DFT results

Formula	Symmetry	Theory	Crystallographic density D$_{x}$ [g cm⁻³]	Energy of cohesion [eV atom⁻¹]	Total density of states (TDOS) at E$_{F}$ [per eV per atom]
ScTaN2	P63/mmc	r²SCAN	9.83	7.26	0.01